Simulation summary

compound  space group  system  method  remark  barrier to splitting gaseous H2 in RPBE [eV]  transition-state energy for splitting H2 in RPBE [eV]  energy of H2's fragments side by side in RPBE [eV]
Ta3Ru12Ga10Ge  Amm2  (001) facet  RPBE  on the GaGe side of (001), next to Ga and Ge  0.48  0.48  -0.38